First-principles data

ωB97M-V/SMD//B3LYP-D4 run on second transition state in the aqueous cleavage of the Si-P bond of Si(OH)3-PH2 (a cluster model of phosphorus-doped silicon) by HF, 3 further explicit waters, etchant at 1 mol/L, associative path; at this point: Si-P breaks and H transfer finished: Si-P Wiberg bond order (bond to the leaving group) = 0.61, IAO-derived charge of the silicon center = 1.76 e, q_IAO(leaving P) = -0.10 e